Calculated properties

an estimate of Ce³⁺'s light (r2SCAN+U ΔSCF and a learned potential's force constants, scaled to measurement) run on RbBa2Sr2Ca2H5S4 (space group C2/m) finished: estimated Ce³⁺ 5d→4f emission energy = 1.98 eV
an estimate of Ce³⁺'s light (r2SCAN+U ΔSCF and a learned potential's force constants, scaled to measurement) run on Sr3Si2O7 (space group P21/c) finished: estimated Ce³⁺ 5d→4f emission energy = 2.99 eV